Simulation summary

Q: What does r2SCAN give for Ir$_2$KO$_6$Zn (P-31m)?
A: The magnetic moment per atom is 0.30 μB/atom.

Task: estimate the r²SCAN+rVV10 result for InNaSe$_4$Y$_2$ (P2/c).
Answer: magnetic moment per atom 0.00 μB/atom